With DFT-HSE06, we obtain for MoNbVP3 [No. 146] (-0.8% biaxial strain in the (0001) plane) (remark: without LO-TO splitting) a highest zone-center phonon frequency of 429 cm⁻¹.
Calculations on SnZnAu2SeTe3 [No. 8] with DFT-PBEsol (remark: without LO-TO splitting) yield a highest zone-center phonon frequency of 190 cm⁻¹.